{"compound": "orthorhombic RuCo2Ni3Al6", "space_group": "Pmm2", "system": "neutral vacant Ni site (next to 8 Al, 5 Ni and 1 Ru), 24-atom cell", "method": "PBEsol", "remark": "doubtful", "net spin moment of the cell [μB]": 0.276, "largest spin moment on one atom [μB]": 0.231}
{"compound": "WMo2VTe8", "space_group": "P-6m2", "system": "Cr substituting for W, 1 in 4", "method": "rVV10", "net spin moment of the cell [μB]": 4, "largest spin moment on one atom [μB]": 1.029}
{"compound": "triclinic Rb2CuTaSe4", "space_group": "P-1", "system": "Cd-for-Cu substitution, 1 in 4", "method": "r2SCAN", "net spin moment of the cell [μB]": 1, "largest spin moment on one atom [μB]": 0.237}
{"compound": "rhombohedral Na3InCl6", "space_group": "R3", "system": "Mg-for-Na substitution (site 3 of 3), 1 in 9", "method": "r2SCAN", "net spin moment of the cell [μB]": 1, "largest spin moment on one atom [μB]": 0.423}
{"compound": "3R-molybdenum(IV) sulfide", "space_group": "R3m", "system": "Ge-for-Mo substitution, 1 in 16", "method": "rVV10", "remark": "doubtful: the moment doesn't fit the electron count, so bands are partly filled on this k-mesh", "net spin moment of the cell [μB]": 1.75, "largest spin moment on one atom [μB]": 0.184}
{"compound": "GaAl3B2P6", "space_group": "C2", "system": "Ge substituting for P (next to 2 Al and 2 B), 1 in 18", "method": "LDA", "remark": "doubtful: the moment doesn't fit the electron count, so bands are partly filled on this k-mesh", "net spin moment of the cell [μB]": 0.850, "largest spin moment on one atom [μB]": 0.298}
{"compound": "monoclinic YTiSi2O7", "space_group": "C2", "system": "H-for-O substitution (site 2 of 4), 4.76% H", "method": "PBEsol", "net spin moment of the cell [μB]": 4, "largest spin moment on one atom [μB]": 0.997}
{"compound": "half-Heusler TiFeTe", "system": "Cl-for-Te substitution, 1 in 16", "method": "HSE06", "net spin moment of the cell [μB]": 1, "largest spin moment on one atom [μB]": 1.779}